{"formula": "4H-SiC", "sg": "P63mc", "case": "F-on-C substitution, 4H polytype, charge 0, Cs symmetry, local vibrational mode: the only one, mainly a stretch of Si-F, in a phonon gap", "xc": "r²SCAN", "proportion of the vibrational mode's kinetic energy localised on the fluorine of the defect": 0.38, "kinetic energy distribution (KED) fraction for one silicon atom 1.65 Å from the defect's fluorine": 0.36, "fraction of the mode's kinetic energy on a nearby C atom": 0.06, "tilt of the defect F atom's oscillation direction away from the c-axis [deg]": 13}
{"formula": "diamond cubic Si", "case": "H–Au defect pair (H(i)–Au(Si)), charge -2, C3v symmetry, local vibrational mode: the only one, mainly a stretch of Au-H", "xc": "r²SCAN", "proportion of the vibrational mode's kinetic energy localised on the hydrogen of the defect": 1, "angle of the mode eigenvector to a ⟨111⟩ axis at the defect's hydrogen atom [deg]": 1}
{"formula": "monoclinic HfO2", "sg": "P21/c", "case": "C on O's site next to Sr on Hf's site, charge +4, at a 3-fold site of O, C1 symmetry, local vibrational mode: the 2nd highest of 4", "xc": "r²SCAN", "proportion of the vibrational mode's kinetic energy localised on the carbon of the defect": 0.72, "fractional contribution to the kinetic energy of the mode from one oxygen atom located 1.28 Å from the defect carbon": 0.15, "fractional contribution to the kinetic energy of the mode from one oxygen atom located 1.29 Å from the defect carbon": 0.12}